First-principles data

r²SCAN+U predicts that CuCrO2 (cuprous chromite) [R-3m] has an energy lowering from the trial's own spin structure to the most stable one found, whether collinear or non-collinear of 0.0 meV per magnetic atom, a frozen-geometry noncollinear (NCL) energy gain of 0.8 meV per magnetic atom, an E(lowest collinear) − E(noncollinear) of 0.0 meV per magnetic atom, an energy gain of noncoplanar order over the lowest coplanar or collinear state of 0.0 meV per magnetic atom, an energy of the FM state above the lowest magnetic order (collinear or noncollinear) of 7 meV per magnetic atom and a magnetisation with non-collinear order allowed of 0.00 T.
r²SCAN+U gives Zn3MnO4 [P3m1] an energy lowering from the trial's own spin structure to the most stable one found, whether collinear or non-collinear of 12.0 meV per magnetic atom, a frozen-geometry noncollinear (NCL) energy gain of 15.6 meV per magnetic atom, a relative spin angle θ for the closest neighbors that are not collinear of 120 deg, an E(lowest collinear) − E(noncollinear) of 12.0 meV per magnetic atom, an energy gain of noncoplanar order over the lowest coplanar or collinear state of 0.0 meV per magnetic atom and an energy of the FM state above the lowest magnetic order (collinear or noncollinear) of 137 meV per magnetic atom.